According to r2SCAN, MoWS2Se2 (No. 6) (+1.5% biaxial strain parallel to (001)) has a harmonic mean of the directional hole effective masses of 0.711 m_e.

According to HSE06@PBE, RbK3F4 (No. 65) has a calculated bandgap energy of 7.9 eV.

According to PBE, Co3Ti3Ge2Si (No. 174) (-1.5% biaxial strain parallel to (10-10)) has an average DOS within approximately ±0.2 eV of the Fermi level of 0.771 states/eV per atom, a spin polarization P close to the Fermi level of 8.87 %, a largest on-site spin moment of 0.244 μ_B, a strain energy of 6.686 meV atom⁻¹ and a mean in-plane stress σ∥ (positive = tensile) of -4.753 GPa.

According to PBE, SnSiGe2 (No. 8) (+2% biaxial strain parallel to (001)) has a calculated bandgap energy of 0.0 eV.

According to rSCAN, CrAuTe2 (No. 164) has an average DOS within approximately ±0.2 eV of the Fermi level of 0.338 states/eV per atom, an average Fermi velocity of 5.583 10⁵ m/s, a spin polarization P close to the Fermi level of 35.19 % and a largest on-site spin moment of 3.500 μ_B.

At the r2SCAN level, rhombohedral Cr2S3 (No. 148) shows a cell volume per atom of 17 Å3/atom.

According to PET-OMAD-S (machine-learned potential), ZnPb2S2Se (No. 119) (remark: without LO-TO splitting) has a maximum zone-center phonon frequency (no LO-TO splitting) of 276 cm^-1.

According to PBE, BaSrHfZrO6 (Pmmm) (+2.25% shear strain between [001] and [010]) (remark: doubtful: the cells may differ in a second way, such as a distortion that only some of them made, so their differences needn't come from the stated change) has a conduction-band effective mass of 0.48 m_e.

According to PET-OMat-S (machine-learned potential), Co3Cd2O5 (No. 119) has a bulk elastic modulus of 112 GPa.

At the PET-OMat-S (machine-learned potential) level, Hf8N5 (No. 115) (remark: without LO-TO splitting) shows a maximum zone-center phonon frequency (no LO-TO splitting) of 551 cm^-1.

According to optB88-vdW, WZrC2 (No. 187) (uniaxial [1-100] strain of +2.4%) has an average DOS within approximately ±0.2 eV of the Fermi level of 0.623 states/eV per atom and an average Fermi velocity of 3.074 10⁵ m/s.

At the PBE level, Cs2Ge2Br3I3 (No. 47) (external pressure of 0.5 GPa) shows a lattice parameter a of 5.573 Å, a unit-cell parameter b of 5.822 Å, a c of 11.93 Å, a crystal density of 4.425 g/cm3, an average nearest-neighbor distance of 3.088 Å and a minimum distance from Br to its nearest neighbors of 2.786 Å.